When the reaction O(g) → O(surface) on monolayer MoS2 with 8.6 O per nm² adsorbed (in-plane supercell area: 1.40 nm2) is calculated with r²SCAN+rVV10 (remark: not checked against measurements; a rebuilt layer, which a real surface needn't reach), the integral reaction energy at this coverage, averaged from zero coverage is -4.03 eV.
When the reaction 1/2 O2(g) → O(surface) on O-covered Cu(110) at a coverage of 11.2 O atoms/nm², starting from the clean surface (in-plane supercell area: 0.72 nm2) is calculated with RPBE//r²SCAN+rVV10 (remark: r2SCAN+rVV10 missed its lab check; a rebuilt layer, which a real surface needn't reach; r2SCAN+rVV10's magnetism here may be an artefact), the integral reaction energy at this coverage, averaged from zero coverage is -1.19 eV and the mean ΔE_rxn from 8.4 nm⁻² up to this coverage is -0.63 eV.